Calculated properties

BN in F-43m, Si on N's site, charge -1, no free-carrier scattering, 1e20 defects/cm³ by PBEsol (partly with r2SCAN force constants) + T-matrix and Boltzmann transport (remark: the same calculation in r2SCAN missed its lab check on dopants that give free carriers; the defect's scattering is probably a little low) → lattice thermal conductivity κL at 200 K 1000 W/m-K, lattice thermal conductivity κL at 400 K 369 W/m-K, lattice thermal conductivity κL at 600 K 280 W/m-K
β-silicon carbide, substitutional gold impurity at the silicon site (AuSi), charge q = 0, 2S = 3, n_def = 1×10²⁰ cm⁻³ by HSE06 (partly with r2SCAN force constants) + T-matrix and Boltzmann transport (remark: the same calculation in r2SCAN missed its lab check; leaves out scattering by the defect's spin or reorientation; from a small supercell, whose images affect the defect strongly) → lattice thermal conductivity κL at 200 K 205 W/m-K, lattice thermal conductivity κL at 400 K 151 W/m-K, lattice thermal conductivity κL at 600 K 117 W/m-K
zinc-blende GeSi in F-43m, interstitial Na, ordered model, charge +1, no free-carrier scattering, 1e20 defects/cm³ by PBEsol (partly with r2SCAN force constants) + T-matrix and Boltzmann transport (remark: the same calculation in r2SCAN missed its lab check on dopants that give free carriers; the real, disordered material conducts heat much less well) → lattice thermal conductivity κL at 200 K 111 W/m-K, lattice thermal conductivity κL at 400 K 56.5 W/m-K, lattice thermal conductivity κL at 600 K 38.1 W/m-K
wurtzite aluminum nitride, substitutional bromine impurity at the nitrogen site (BrN), charge state +2, free-carrier scattering neglected, defect concentration 1 × 10²⁰ cm⁻³, directionally averaged by PBEsol (partly with r2SCAN force constants) + T-matrix and Boltzmann transport (remark: the same calculation in r2SCAN missed its lab check on dopants that give free carriers; the defect's scattering is probably a little low) → lattice thermal conductivity κL at 200 K 156 W/m-K, lattice thermal conductivity κL at 400 K 89.9 W/m-K, lattice thermal conductivity κL at 600 K 66.0 W/m-K
rock-salt magnesia, substitutional hydrogen impurity at the oxygen site (HO), 1×10²⁰ cm⁻³ of defects in the +1 charge state, neglecting phonon-carrier scattering by r2SCAN + T-matrix and Boltzmann transport (remark: this method missed its lab check on dopants that give free carriers; the defect's scattering is probably a little low) → lattice thermal conductivity κL at 200 K 76.4 W/m-K, lattice thermal conductivity κL at 400 K 35.7 W/m-K, lattice thermal conductivity κL at 600 K 22.7 W/m-K
diamond-cubic Ge in Fd-3m, Bi on Ge's site, charge +1, no free-carrier scattering, 1e20 defects/cm³ by HSE06 (partly with r2SCAN force constants) + T-matrix and Boltzmann transport (remark: the same calculation in r2SCAN missed its lab check on dopants that give free carriers) → lattice thermal conductivity κL at 200 K 54.9 W/m-K, lattice thermal conductivity κL at 400 K 31.2 W/m-K, lattice thermal conductivity κL at 600 K 22.0 W/m-K
beta-silicon nitride, nitrogen monovacancy (V_N), N Wyckoff site 6h, +1 charge state, defect density 1 × 10²⁰ cm⁻³, phonon-carrier scattering neglected, orientational average by PBEsol (partly with r2SCAN force constants) + T-matrix and Boltzmann transport (remark: the same calculation in r2SCAN missed its lab check on dopants that give free carriers; the defect's scattering is probably a little low; this method makes the pure crystal's conductivity far too high; a lower structure may have been missed; this charge state may not be the stable one) → lattice thermal conductivity κL at 200 K 94.2 W/m-K, lattice thermal conductivity κL at 400 K 56.2 W/m-K, lattice thermal conductivity κL at 600 K 40.7 W/m-K
corundum (aluminum oxide), substitutional zinc impurity at the aluminum site (ZnAl), charge state -1, free-carrier scattering neglected, defect concentration 1 × 10²⁰ cm⁻³, directionally averaged by r2SCAN + T-matrix and Boltzmann transport (remark: this method missed its lab check on dopants that give free carriers; the defect's scattering is probably a little low) → lattice thermal conductivity κL at 200 K 53.8 W/m-K, lattice thermal conductivity κL at 400 K 23.0 W/m-K, lattice thermal conductivity κL at 600 K 15.4 W/m-K
C in Fd-3m, Pd on C's site, charge +1, 1 unpaired electron, no free-carrier scattering, 1e20 defects/cm³ by PBEsol (partly with r2SCAN force constants) + T-matrix and Boltzmann transport (remark: the same calculation in r2SCAN missed its lab check on dopants that give free carriers; leaves out scattering by the defect's spin or reorientation; rough, as its spin state depends on the k-points) → lattice thermal conductivity κL at 200 K 397 W/m-K, lattice thermal conductivity κL at 400 K 373 W/m-K, lattice thermal conductivity κL at 600 K 355 W/m-K
indium gallium zinc oxide (ZnInGaO₄) in R3m, #160, substitutional antimony impurity at the gallium site (SbGa), ordered structural model, uncharged defects at 1 × 10²⁶ m⁻³, orientation-averaged by HSE06 (partly with r2SCAN force constants) + T-matrix and Boltzmann transport (remark: the same calculation in r2SCAN missed its lab check; the real, disordered material conducts heat much less well) → lattice thermal conductivity κL at 200 K 24.7 W/m-K, lattice thermal conductivity κL at 400 K 12.6 W/m-K, lattice thermal conductivity κL at 600 K 8.63 W/m-K
β-gallium(III) oxide, gallium monovacancy (V_Ga), Ga_tet site, -3 charge state, n_def = 1×10²⁰ cm⁻³, scattering by free carriers not included, isotropic average by HSE06 (partly with r2SCAN force constants) + T-matrix and Boltzmann transport (remark: the same calculation in r2SCAN missed its lab check on dopants that give free carriers; the defect's scattering is probably a little low; the change in the bonds probably reaches beyond the atoms calculated; a lower structure may have been missed; this charge state may not be the stable one) → lattice thermal conductivity κL at 200 K 17.2 W/m-K, lattice thermal conductivity κL at 400 K 9.26 W/m-K, lattice thermal conductivity κL at 600 K 6.50 W/m-K